Calculations on a Ga atom (neighbours O at 1.84, 1.86 and 1.96 Å; H at 1.57 Å; nearest metal In at 2.76 Å; 1.57 Å from the defect) at interstitial H (charge -1; as H on metal; nearest metals Ga at 1.6 Å, Ga at 2.5 Å, In at 2.7 Å, Ga at 3.2 Å and Ga at 3.8 Å) in low-density amorphous InGaZnO4 (5.24 g/cm³) with LAK on r2SCAN geometries (remark: such values missed their lab check; a learned potential made the glass; usually not the lowest form at this charge) yield a quadrupole coupling C_Q of ⁷¹Ga of 25.7 MHz and a field-gradient asymmetry η of 0.33.

Calculations on a Ga atom (bonded to 4 O; 3.53 Å from the defect) at interstitial H (charge -1; as H on metal; nearest metals Zn at 1.7 Å, In at 1.9 Å, Zn at 3.2 Å, Ga at 3.3 Å and Ga at 3.3 Å) in amorphous In-Ga-Zn-O (In:Ga:Zn = 1:1:2) with HSE06 on r2SCAN geometries (remark: such values missed their lab check; a learned potential made the glass; usually not the lowest form at this charge) yield a quadrupole coupling C_Q of ⁷¹Ga of -13.5 MHz.

With HSE06 on r2SCAN geometries, we obtain for a Ga atom (neighbours O at 1.76, 1.85 and 1.90 Å; H at 1.56 Å; nearest metal Ga at 3.09 Å; 1.56 Å from the defect) at an O vacancy holding one H (charge +1; as H on metal; the missing O was bonded to 4 Ga; nearest metals Ga at 1.8 Å, Ga at 2.1 Å, Ga at 2.2 Å, Ga at 2.3 Å and Ga at 3.4 Å) in amorphous Ga2O3 (remark: such values missed their lab check; a learned potential made the glass) a quadrupole coupling C_Q of ⁷¹Ga of -28.4 MHz and a field-gradient asymmetry η of 0.34.

Calculations on a Ga atom (bonded to 5 O; 3.30 Å from the defect) at interstitial H (charge +1; as a hydroxyl; nearest metals In at 2.4 Å, In at 2.6 Å, Ga at 2.6 Å, Ga at 2.6 Å and Zn at 2.7 Å) in amorphous In-Ga-Zn-O (In:Ga:Zn = 3:2:1) with HSE06 on r2SCAN geometries (remark: such values missed their lab check; a learned potential made the glass) yield a quadrupole coupling C_Q of ⁷¹Ga of -13.8 MHz.

With LAK on r2SCAN geometries, we obtain for a Ga atom (bonded to 4 O at 1.80 to 1.92 Å) in amorphous indium gallium oxide with an atomic In:Ga ratio of 1:1 (quenched structure 1, no defects) (remark: such values missed their lab check; a learned potential made the glass) a quadrupole coupling C_Q of ⁷¹Ga of -22.4 MHz.

Calculations on a Ga atom (neighbours O at 1.84, 1.84, 1.87 and 1.87 Å; nearest metal Zn at 2.86 Å; 3.72 Å from the defect) at interstitial H (charge +1; as a hydroxyl; nearest metals Zn at 2.3 Å, Zn at 2.3 Å, Zn at 2.5 Å, In at 2.6 Å and In at 2.7 Å) in amorphous In-Ga-Zn-O (In:Ga:Zn = 3:1:2) with r2SCAN (remark: such values missed their lab check; a learned potential made the glass) yield a quadrupole coupling C_Q of ⁷¹Ga of 10.9 MHz and a field-gradient asymmetry η of 0.31.

With HSE06 on r2SCAN geometries, we obtain for a Ga atom (bonded to 5 O; 3.93 Å from the defect) at interstitial H (charge -1; as a hydroxyl; nearest metals In at 2.4 Å, In at 2.5 Å, In at 2.8 Å, In at 2.9 Å and In at 2.9 Å) in amorphous In-Ga-Zn-O (In:Ga:Zn = 4:1:1) (remark: such values missed their lab check; a learned potential made the glass; it may ionize in a larger cell; metals trap two of the electrons, and in HSE06 such forms are almost never as stable as charge +1; includes a lasting rearrangement of the glass; the sign means little, as η is near 1) a quadrupole coupling C_Q of ⁷¹Ga of -16.8 MHz.

Calculations on a Ga atom (bonded to 4 O; 2.19 Å from the defect) at an O vacancy (charge +2; the missing O was bonded to 1 In and 2 Ga; nearest metals Ga at 1.8 Å, Ga at 2.2 Å, In at 2.7 Å, Ga at 3.5 Å and Ga at 3.5 Å) in amorphous indium gallium oxide with an atomic In:Ga ratio of 1:2 with HSE06 on r2SCAN geometries (remark: such values missed their lab check; a learned potential made the glass; includes a lasting rearrangement of the glass) yield a quadrupole coupling C_Q of ⁷¹Ga of 23.2 MHz.

Calculations on a Ga atom (bonded to 4 O; 3.41 Å from the defect) at an O vacancy holding two H (charge 0; as two H on metals; the missing O was bonded to 2 Ga and 2 Zn; nearest metals Ga at 1.9 Å, Zn at 2.3 Å, Zn at 2.7 Å, Zn at 3.0 Å and Ga at 3.0 Å) in amorphous Ga-Zn oxide (Ga:Zn = 1:1) with r2SCAN (remark: such values missed their lab check; a learned potential made the glass) yield a quadrupole coupling C_Q of ⁷¹Ga of 19.4 MHz and a field-gradient asymmetry η of 0.51.

With LAK on r2SCAN geometries, we obtain for a Ga atom (bonded to 4 O; 2.40 Å from the defect) at an O vacancy holding two H (charge +2; as one H on metal and a hydroxyl; the missing O was bonded to 2 Ga and 1 Zn; nearest metals Ga at 1.8 Å, Ga at 1.9 Å, Zn at 2.1 Å, Ga at 2.5 Å and Ga at 3.7 Å) in amorphous In-Ga-Zn oxide (In:Ga:Zn = 2:1:1) (remark: such values missed their lab check; a learned potential made the glass) a quadrupole coupling C_Q of ⁷¹Ga of -11.1 MHz.

With r2SCAN, we obtain for a Ga atom (bonded to 5 O; 3.46 Å from the defect) at interstitial H (charge -1; as H on metal; nearest metals Ga at 1.6 Å, Zn at 1.8 Å, Ga at 3.0 Å, Ga at 3.3 Å and Zn at 3.4 Å) in amorphous In-Ga-Zn oxide (In:Ga:Zn = 1:3:2) (remark: such values missed their lab check; a learned potential made the glass; usually not the lowest form at this charge; the sign means little, as η is near 1) a quadrupole coupling C_Q of ⁷¹Ga of -13.2 MHz and a field-gradient asymmetry η of 0.99.

With HSE06 on r2SCAN geometries, we obtain for a Ga atom (bonded to 4 O; 3.67 Å from the defect) at interstitial H (charge -1; as H on metal; nearest metals Zn at 1.8 Å, In at 1.8 Å, Ga at 2.5 Å, Ga at 3.1 Å and In at 3.2 Å) in amorphous In-Ga-Zn oxide (In:Ga:Zn = 2:2:1) (remark: such values missed their lab check; a learned potential made the glass; usually not the lowest form at this charge) a quadrupole coupling C_Q of ⁷¹Ga of 14.2 MHz.